r2SCAN meta-GGA gives the (11-20) surface of TaCo3Ga2 (space group P-3m1) a surface energy of 2.18 J/m2.

r2SCAN meta-GGA predicts that the (11-23) surface of Mn6Rh6Ga3Ge (space group R-3m) has a surface energy of 1.81 J/m2.

r2SCAN+rVV10 predicts that the (221) facet of orthorhombic RhZn$_{6}$ (space group Cmmm) has a surface energy of 1.38 J/m2.

r2SCAN meta-GGA gives the (231) facet of orthorhombic TiRuSi (space group Ima2) a surface energy of 2.22 J/m2.

r2SCAN+rVV10 gives the (0001) facet of rhombohedral GaAsF$_{6}$ (space group R$\bar{3}$) a surface energy of 0.06 J/m2.

r2SCAN+rVV10 gives the (11$\bar{2}$0) facet of rhombohedral YBi$_{3}$Se$_{6}$ (space group R$\bar{3}$) a surface energy of 0.32 J/m2.

r2SCAN meta-GGA predicts that the (211) facet of tetragonal Cd$_{2}$SnGeP$_{4}$ (space group I$\bar{4}$) has a surface energy of 0.75 J/m2.

r2SCAN meta-GGA gives the (110) facet of C15 GdAl$_{2}$ a surface energy of 1.39 J/m2.

r2SCAN meta-GGA predicts that the (10$\bar{1}$1) facet of hexagonal Sr$_{5}$Al$_{6}$ (space group P$\bar{6}$m2) has a surface energy of 0.76 J/m2.

r2SCAN meta-GGA predicts that the (01$\bar{1}$5) facet of rhombohedral ordered Ga$_{0.5}$Al$_{0.5}$Sb (space group R3m) (remark: may be polar) has a surface energy of 0.78 J/m2.

r2SCAN+D4 gives the (0001) facet of alpha-GeTe (remark: may be polar) a surface energy of 0.35 J/m2.

r2SCAN+rVV10 predicts that the (401) surface of Sc2OI3 (space group C2/m) has a surface energy of 0.14 J/m2.

r2SCAN meta-GGA predicts that the (111) surface of Lu3Au3Bi4 (space group I-43d) (remark: may be polar) has a surface energy of 0.81 J/m2.

r2SCAN meta-GGA predicts that the (10$\bar{1}$0) facet of hexagonal La$_{5}$ZnPb$_{3}$ (space group P6$_{3}$/mcm) has a surface energy of 0.78 J/m2.

r2SCAN+rVV10 predicts that the (001) facet of gamma-Sr$_{2}$GeSe$_{4}$ has a surface energy of 0.54 J/m2.

r2SCAN meta-GGA gives the (110) facet of orthorhombic KEr$_{4}$Ge$_{4}$ (space group Pnma) a surface energy of 0.71 J/m2.

r2SCAN meta-GGA gives the (105) facet of tetragonal Ti$_{4}$MoRe$_{5}$ (space group P4/mmm) a surface energy of 3.08 J/m2.

r2SCAN meta-GGA gives the (101) facet of tetragonal PtAu (space group P4/mmm) a surface energy of 1.21 J/m2.

r2SCAN meta-GGA gives the (310) surface of LaLu(PO4)2 (space group I-4m2) a surface energy of 0.81 J/m2.

r2SCAN+rVV10 predicts that the (211) facet of cubic AlF$_{3}$ has a surface energy of 1.17 J/m2.

r2SCAN meta-GGA predicts that the (130) facet of tetragonal Zr$_{3}$P (space group P4$_{2}$/n) has a surface energy of 1.94 J/m2.

r2SCAN+rVV10 predicts that the (110) surface of Zn4B6O13 (space group I-43m) (remark: may be polar) has a surface energy of 1.87 J/m2.

r2SCAN+rVV10 predicts that the (10$\bar{1}$1) facet of HP-Bi$_{2}$O$_{3}$ (space group P31c) has a surface energy of 0.64 J/m2.

r2SCAN+rVV10 gives the (010) facet of orthorhombic Ga$_{5}$As$_{3}$Se$_{3}$ (space group Pmm2) a surface energy of 0.76 J/m2.